Calculated properties

According to PBEsol, a neutral Ag-on-Na antisite (site 2 of 2) in Na2AgPbCl6 in R3 (30-atom cell) has a density of states within about 0.4 eV of the Fermi level of 0.362 states/eV per atom.